First-principles data

the gas-phase reaction TaMe5 + HF → TaMe4F + CH4 was studied in ωB97M(2)//PBE0-D3(BJ), where its enthalpy change of the reaction at 298 K equals -211.0 kJ/mol.